Computed values

[M06-SX] Ba₄SnBr₁₀ in I4/m, No. 87: calculated smallest direct gap = 4.827 eV
[PBEsol+DMFT] WMoPt2 in Cmmm: calculated band-gap energy = 0.00 eV
[PBEsol+DMFT] MnTiF6 in R-3: calculated band-gap energy = 4.50 eV
[v2-sregTM] vanadyl difluoride (VOF₂) in C2/c, No. 15: calculated band-gap energy = 0.00 eV
[DFT-LDA] C12H32N2S9 in C2 (remark: doubtful: it includes the strain energy of another functional's geometry): formation enthalpy = -0.21 eV per atom
[ωB97X] calcium scandium oxide (CaSc₂O₄) in Pnma, No. 62, at 5 GPa: calculated band-gap energy = 10.48 eV
[GGA-PBEsol] potarite (PdHg), +1.5% [100]/[001] shear strain: mean density of states in a window of roughly ±0.2 eV centred on EF = 0.267 states/eV per atom, mean Fermi velocity ⟨vF⟩ = 10.02 10⁵ m/s, strain-induced change in total energy = 0.960 meV per atom, shear component of the stress tensor = 1.131 GPa
[r²SCAN] Ta₅Pd₂ in I4/mmm, No. 139, uniaxial strain ∥ [100]: +3.6%: c lattice constant = 21.99 Å, volumetric mass density = 15.36 g cm⁻³, avg. NN distance rNN = 2.784 Å, minimum first-shell distance around Ta = 2.727 Å, maximum first-shell Ta–neighbour separation r_max = 3.404 Å, average strain perpendicular to the loading direction = -1.388 %
[BEEF-vdW] As₈Te₃ in R3̄m, No. 166: calculated band-gap energy = 0.00 eV
[r²SCAN0] stannite Cu₂HgSiTe₄, at 4 GPa (remark: doubtful: the k-points may have missed a band edge, or a crossing of bands): calculated band-gap energy = 1.80 eV
[DD-PBE0] Na2YBiO4 in P2/m: calculated smallest direct gap = 3.920 eV
[PET-MAD-S 1.6 (machine-learned potential)] Mg₂CuGaSe₄ in Fmm2, No. 42: volume = 24.0 Å³ per atom